## Sn2ZrTiO6 (Pmm2), +3% uniaxial strain along [001]
DFT-LDA results
m$_{e}$*: 0.34 m₀

## GaFe$_{2}$ (#65), keeping the Fe$_{2}$Sn lattice
BLYP results
net magnetization: 0.0 μB per atom